| compound | space group | system | theory | result |
|---|---|---|---|---|
| TiTa2C2 | R-3m | (0001) surface | r²SCAN | work function 5.03 eV |
| Ga2SiS2 | P-3m1 | - | HSE06 | computed band gap 1.42 eV |
| Li2TiN2 | P-3m1 | - | r²SCAN | computed least direct gap 1.77 eV |
| AgAl27Sn14Te14 | P1 | - | HSEsol | computed band gap 0.78 eV |
| CuBe2AlO4 | P-3m1 | - | r²SCAN | density 4.32 g/cm³; energy above competing phases 2 meV/atom; cohesive energy 5.94 eV/atom |
| CoIr4 | P63/mmc | - | r²SCAN | net moment 0.43 μB/atom |
| Ta3AlC | Cmcm | (023) surface | r²SCAN | surface energy 2.87 J/m2 |
| MgCu3 | R-3m | - | r²SCAN | bulk modulus 111 GPa |